First-principles data

Mg6SSeTe4 [No. 156]
functional: DFT-r2SCAN
theoretical density: 3.493 g cm⁻³
mean distance to the closest neighbouring atom: 2.656 Å
unit cell dimension a: 4.424 Å
unit-cell parameter c: 21.52 Å
avg. NN distance at the Mg site (4 neighbors): 2.708 Å

NiPt3 [No. 123]
functional: DFT-PBEsol
remark: not the ground state
theoretical density: 19.22 g cm⁻³
mean distance to the closest neighbouring atom: 2.620 Å
unit cell dimension a: 2.733 Å
unit-cell parameter c: 7.449 Å
avg. NN distance at the Ni site (12 neighbors): 2.632 Å

MgNi2Ga [No. 131]
functional: DFT-r2SCAN
theoretical density: 6.911 g cm⁻³
mean distance to the closest neighbouring atom: 2.497 Å
unit cell dimension a: 5.947 Å
unit-cell parameter c: 5.745 Å

YMnFeSi2 [No. 5]
functional: DFT-PBEsol
theoretical density: 5.725 g cm⁻³
mean distance to the closest neighbouring atom: 2.420 Å
unit cell dimension a: 5.473 Å
b: 16.31 Å
unit-cell parameter c: 5.683 Å
lattice parameter β (conventional cell): 118.7 °

CuNiCo2O4 [P2/m]
functional: DFT-r2SCAN
theoretical density: 6.547 g cm⁻³
mean distance to the closest neighbouring atom: 1.845 Å
unit cell dimension a: 4.892 Å
b: 2.804 Å
unit-cell parameter c: 5.856 Å
lattice parameter β (conventional cell): 106.2 °

Cr4SiN3 [No. 194]
functional: DFT-r2SCAN
remark: not the ground state
theoretical density: 5.766 g cm⁻³
mean distance to the closest neighbouring atom: 2.100 Å
unit cell dimension a: 2.900 Å
unit-cell parameter c: 21.99 Å
avg. NN distance at the Si site (12 neighbors): 2.716 Å

PtPdSb4 [No. 166]
functional: DFT-r2SCAN
theoretical density: 9.137 g cm⁻³
mean distance to the closest neighbouring atom: 2.853 Å

K2CaTiSe4 [No. 2], P-1 order
functional: DFT-r2SCAN
theoretical density: 3.733 g cm⁻³
mean distance to the closest neighbouring atom: 2.777 Å
unit cell dimension a: 8.207 Å
b: 8.876 Å
unit-cell parameter c: 10.59 Å

Sc2O2Se [No. 71]
functional: DFT-r2SCAN
theoretical density: 3.999 g cm⁻³
mean distance to the closest neighbouring atom: 2.213 Å
unit cell dimension a: 3.563 Å
b: 3.978 Å
unit-cell parameter c: 11.77 Å
avg. NN distance at the O site (4 neighbors): 2.117 Å

PdCuAu6 [No. 139]
functional: DFT-PBEsol
theoretical density: 17.53 g cm⁻³
mean distance to the closest neighbouring atom: 2.772 Å
unit cell dimension a: 4.013 Å
unit-cell parameter c: 15.90 Å
avg. NN distance at the Cu site (12 neighbors): 2.779 Å

Cs2MgMnAg2S4 [No. 21]
functional: DFT-HSE06
theoretical density: 4.081 g cm⁻³
mean distance to the closest neighbouring atom: 2.633 Å
unit cell dimension a: 6.246 Å
b: 14.37 Å
unit-cell parameter c: 6.248 Å
avg. NN distance at the Mn site (4 neighbors): 2.466 Å

VCoFe6Pt2Ni6 [No. 8]
functional: DFT-PBEsol
remark: doubtful
theoretical density: 10.77 g cm⁻³
mean distance to the closest neighbouring atom: 2.484 Å
unit cell dimension a: 10.14 Å
b: 5.039 Å
unit-cell parameter c: 8.746 Å
lattice parameter β (conventional cell): 125.0 °

CsK5As2 [No. 156]
functional: DFT-r2SCAN
theoretical density: 2.533 g cm⁻³
mean distance to the closest neighbouring atom: 3.423 Å
unit cell dimension a: 5.838 Å
unit-cell parameter c: 10.62 Å
avg. NN distance at the As site (11 neighbors): 3.641 Å

zinc-blende magnesium telluride
functional: DFT-r2SCAN
theoretical density: 3.733 g cm⁻³
mean distance to the closest neighbouring atom: 2.800 Å
unit cell dimension a: 6.466 Å
avg. NN distance at the Mg site (4 neighbors): 2.800 Å
lab value: a = 6.42 Å (zincblende); MgTe (phase not stated): density 3.86 g/cm³

CrTi2SiC4 [No. 156]
functional: DFT-r2SCAN
theoretical density: 3.901 g cm⁻³
mean distance to the closest neighbouring atom: 1.945 Å
unit cell dimension a: 3.246 Å
unit-cell parameter c: 10.44 Å
avg. NN distance at the Cr site (4 neighbors): 1.962 Å

MnCrAl6 [No. 123]
functional: DFT-PBEsol
theoretical density: 4.013 g cm⁻³
mean distance to the closest neighbouring atom: 2.651 Å
unit cell dimension a: 3.750 Å
unit-cell parameter c: 7.913 Å
avg. NN distance at the Mn site (12 neighbors): 2.698 Å